Calculated properties

Compound  System  Method  Remark  Base-10 logarithm of the unimolecular rate constant from the adsorbed state in s⁻¹ at 250 °C
non-crystalline HfO₂ with 6.7 surface OH groups per square nanometer  reaction C3H9Si* + H2 → C3H10Si + H* at a full inhibitor layer of (dimethylamino)trimethylsilane (bound by SiMe3(NMe2) + H* → SiC3H9* + C2H7N; 2.5 per nm²), 1.19 nm² periodic slab, gas held at 10 Pa  transition-state theory on ωB97M-V//r2SCAN+rVV10  r2SCAN+rVV10 missed its lab check on layers' densities and losses; one patch of a glass that a learned potential made; with estimated vibrations  -13.6